A defect pair of silicon-site boron and silicon-site gallium (BSi–GaSi) in 4H-silicon carbide (4H polytype, charge 0, C1 symmetry) was studied in HSE06 at r2SCAN's lattice, where its bond length B-C (the shortest at the defect, 96-site cell, one k-point) equals 1.612 Å.
Within PBEsol at r2SCAN's lattice, a defect pair of aluminum-site boron and nitrogen-site carbon (BAl–CN) in wurtzite aluminum nitride (P6_3mc) (charge 0, C1 but nearly Cs symmetry) is found to have a bond length B-C (at the defect) of 1.645 Å.